tetragonal rutile vanadium dioxide by PBEsol+DMFT -> maximum PM-phase persistent d-shell moment 0.607 μB, largest instantaneous d-shell magnetic moment 1.571 μB, m*/m_band 1.930
Au₇Mn in I4/mmm, at the lattice parameters of MnPt₇ by PBEsol+DMFT -> maximum PM-phase persistent d-shell moment 3.727 μB, largest instantaneous d-shell magnetic moment 3.815 μB
rutile MoO2 in P42/mnm by PBEsol+DMFT -> maximum PM-phase persistent d-shell moment 1.634 μB, largest instantaneous d-shell magnetic moment 2.124 μB
InPdPt in C2/m by PBEsol+DMFT -> maximum PM-phase persistent d-shell moment 0.016 μB, largest instantaneous d-shell magnetic moment 0.695 μB, m*/m_band 1.013
W3MoN4 in Pm by PBEsol+DMFT -> maximum PM-phase persistent d-shell moment 0.126 μB, largest instantaneous d-shell magnetic moment 1.755 μB, m*/m_band 1.038
Ti3CuN2 in P63/mmc by PBEsol+DMFT -> maximum PM-phase persistent d-shell moment 0.127 μB, largest instantaneous d-shell magnetic moment 1.512 μB, m*/m_band 1.167
NiVCaAs₂ in I4̄m2, at the lattice parameters of SrVNiAs₂ by PBEsol+DMFT -> maximum PM-phase persistent d-shell moment 0.988 μB, largest instantaneous d-shell magnetic moment 2.126 μB, m*/m_band 1.894
gallium vanadate in Cmcm by PBEsol+DMFT -> maximum PM-phase persistent d-shell moment 0.030 μB, largest instantaneous d-shell magnetic moment 1.474 μB
Ti3In in Pm-3m by PBEsol+DMFT -> maximum PM-phase persistent d-shell moment 0.300 μB, largest instantaneous d-shell magnetic moment 1.699 μB, m*/m_band 1.326
Mo₂W₃Ta in Cmm2 by PBEsol+DMFT -> maximum PM-phase persistent d-shell moment 0.073 μB, largest instantaneous d-shell magnetic moment 1.747 μB, m*/m_band 1.037
Ni₂Ge₃O₈ in C2/m by PBEsol+DMFT -> maximum PM-phase persistent d-shell moment 1.899 μB, largest instantaneous d-shell magnetic moment 1.927 μB
Cd₂CuAs₂O₈ in P1̄ by PBEsol+DMFT -> maximum PM-phase persistent d-shell moment 0.853 μB, largest instantaneous d-shell magnetic moment 0.938 μB
Ti2W3C2N3 in P3m1 by PBEsol+DMFT -> maximum PM-phase persistent d-shell moment 0.210 μB, largest instantaneous d-shell magnetic moment 1.506 μB, m*/m_band 1.175
B20 manganese monosilicide in P2₁3, +2.25% biaxial strain parallel to (001), zero out-of-plane strain by PBEsol+DMFT -> maximum PM-phase persistent d-shell moment 0.950 μB, largest instantaneous d-shell magnetic moment 2.118 μB, m*/m_band 2.195
delta′-NbN in P63/mmc, at 10 GPa by PBEsol+DMFT -> maximum PM-phase persistent d-shell moment 0.000 μB, largest instantaneous d-shell magnetic moment 1.565 μB, m*/m_band 1.070
CoPd7 in Fm-3m by PBEsol+DMFT -> maximum PM-phase persistent d-shell moment 1.942 μB, largest instantaneous d-shell magnetic moment 2.014 μB
3R-NbS2 in R3m by PBEsol+DMFT -> maximum PM-phase persistent d-shell moment 0.262 μB, largest instantaneous d-shell magnetic moment 1.690 μB, m*/m_band 1.183
AlB2-type NbB2 in P6/mmm by PBEsol+DMFT -> maximum PM-phase persistent d-shell moment 0.073 μB, largest instantaneous d-shell magnetic moment 1.677 μB, m*/m_band 1.062
CuBiO₄ in Cmmm, ε_biax = -0.5% in the (001) plane by PBEsol+DMFT -> maximum PM-phase persistent d-shell moment 0.334 μB, largest instantaneous d-shell magnetic moment 0.988 μB, m*/m_band 1.529
WRh2Cu in I4/mmm by PBEsol+DMFT -> maximum PM-phase persistent d-shell moment 0.049 μB, largest instantaneous d-shell magnetic moment 1.244 μB, m*/m_band 1.060
molybdenum triboride in R3̄m by PBEsol+DMFT -> maximum PM-phase persistent d-shell moment 0.024 μB, largest instantaneous d-shell magnetic moment 1.713 μB, m*/m_band 1.044
NiCo₂Al in P4/mmm by PBEsol+DMFT -> maximum PM-phase persistent d-shell moment 0.836 μB, largest instantaneous d-shell magnetic moment 1.581 μB, m*/m_band 2.276
Co3IrNi in Cm by PBEsol+DMFT -> maximum PM-phase persistent d-shell moment 0.758 μB, largest instantaneous d-shell magnetic moment 1.633 μB, m*/m_band 2.042
V₂ZrC₂ in R3̄m by PBEsol+DMFT -> maximum PM-phase persistent d-shell moment 0.119 μB, largest instantaneous d-shell magnetic moment 1.752 μB, m*/m_band 1.185